Computed values

DFT-HSE06 run on ZrIn3 [I4/mmm], +2.4% biaxial strain in the (001) plane finished: mean atomic volume = 23.1 Å3/atom
LDA+SOC run on Sr2PtH4 [I4/mmm, tetragonal], ε_biax = -2% in the (001) plane finished: frequency of the lowest Γ-point optical mode (negative values denote imaginary frequencies) = 95.87 1/cm
SG4 run on ScZr2MgN [P4/mmm, tetragonal] (remark: without LO-TO splitting) finished: ω_max(Γ) = 530 1/cm
DFT-PBEsol run on AlInO2 [I4mm, tetragonal] finished: frequency of the lowest Γ-point optical mode (negative values denote imaginary frequencies) = 198.7 1/cm, average electronic part of the relative permittivity = 4.879, long-wavelength refractive index n∞ averaged over polarisation directions = 2.209, birefringence n∥ − n⊥ relative to the optic axis = 0.177